Computed values

crystal & symmetry & case & functional & result \\
\hline
epsilon-TiH2 & I4/mmm & (101) surface, 5.0 Å film & DFT-PBE & density of states within about 0.2 eV of the Fermi level 0.670 states/eV per atom \\
Li₂MgTl & Fm-3m, cubic & (110) slab, 9.4 Å film & optB86b-vdW & density of states within about 0.2 eV of the Fermi level 0.417 states/eV per atom \\
Ni & Fm-3m & (111) surface, 8.1 Å film & LDA (VWN) & density of states within about 0.2 eV of the Fermi level 1.906 states/eV per atom; spin polarisation near the Fermi level -81.15 %; largest spin moment on one atom 0.696 μB \\
W2Mo & Cmme & (110) surface, 3.8 Å film & DFT-PBEsol & density of states within about 0.2 eV of the Fermi level 1.022 states/eV per atom \\